Calculated properties

Crystal; System; Theory; Density of states N(E) averaged over approximately EF ± 0.2 eV [states/eV per atom]
intermetallic LaRuSn; (001) surface slab, around 10 Å in thickness, indices relative to the ordered structure's axes, outermost La exchanged for Lu; DFT (LDA); 0.691